DFT results

formula & system & theory & remark & E$_{a}$ relative to separately adsorbed reactants [eV] \\
\hline
reaction Ir(EtCp)(cod)* + O* → Ir(EtCp)* + cyclo[CH(O)CH2CH2CHCHCH2CH2CH]* on Ir(211) precovered with 7.7 O per nm² & 1.82 nm² cell, cod: 1,5-cyclooctadiene & r2SCAN+rVV10//rev-vdW-DF2 & the same calculation in rev-vdW-DF2 missed its lab check on clean surfaces' barriers; the path may rise further; only an estimate, as no saddle converged; further bonds break past the saddle & 3.18 \\